Crystal; Space group; Functional; Theoretical band gap Eg [eV]
ZrNH; F-43m, cubic; B1WC; 2.72